Computed values

Within DFT-HSE06, Cd<sub>3</sub>Ag<sub>6</sub>As<sub>4</sub>Se<sub>9</sub>S<sub>3</sub> (#146) is found to have a computed band-gap energy of 1.61 eV.

Within DFT-r2SCAN, Ir<sub>2</sub>B(10-10) (#194) is found to have a work function Φ of 5.39 eV.

Within DFT-r2SCAN, HfSc<sub>2</sub>Se<sub>4</sub> (#65) is found to have a crystallographic density D<sub>x</sub> of 6.16 g/cm^3, an energy above the lowest-energy combination of other phases of 20 meV per atom, an atomisation energy per atom of 5.27 eV atom⁻¹ and a Fermi-level density of states of 0.47 per eV per atom.

Within r2SCAN+rVV10, HgIn4P4S (R3m) is found to have a net magnetization of 0.00 μB/atom.

NaGaSb4 (Pnma) was studied in r2SCAN+rVV10, where its bulk elastic modulus equals 27 GPa.

Within r2SCAN+rVV10, Zn<sub>2</sub>P<sub>2</sub>Se<sub>6</sub> (#148) is found to have a bulk elastic modulus of 32 GPa.

RhPt<sub>2</sub>CoO<sub>5</sub> (#44) was studied in r2SCAN+U (remark: the magnetic order is undecided), where its net magnetization equals 0.06 μB/atom.

Within r2SCAN+U, CuLiO<sub>2</sub>(10-1) (#12) is found to have an IP of 6.53 eV.